## tetragonal LaNiO4Sr (I4mm), tin-for-nickel substitution, sublattice concentration 1/5
PBEsol+DMFT results
largest long-lived d-shell local moment in the paramagnetic state: 1.047 Bohr magnetons
largest instantaneous d-shell moment m_inst: 1.484 Bohr magnetons

## Pd4Sn (Fdd2)
HISS results
calculated Eg: 0.00 eV

## rhombohedral Au2PdZn2 (R-3m), (0001) surface plane, 9.5-Å-thick slab
PBEsol results
remark: doubtful
density of states N(E) averaged over approximately EF ± 0.2 eV: 0.235 states/eV per atom

## Ni5Al3 (Pbam), (100) surface, 4.9 Å film
PBEsol results
γ_surf: 2.44 J m-2

## tetragonal CuTi2W (P4/mmm), (110) surface plane, 8.9-Å-thick slab
r²SCAN+SOC results
density of states N(E) averaged over approximately EF ± 0.2 eV: 0.991 states/eV per atom

## orthorhombic Au3BiSbSn (Cmcm)
HISS results
calculated Eg: 0.00 eV

## Ni4Cu5 (I4/mmm), (110) surface, 10.5 Å film
PET-OMat-S (machine-learned potential) results
γ_surf: 2.23 J m-2

## chalcopyrite CuGaS2, germanium-for-gallium substitution, sublattice concentration 1/8
PBEsol results
remark: doubtful
calculated largest Eg near the Fermi energy: 0.210 eV
observed: undoped CuGaS2 (I-42d): band gap 2.4 eV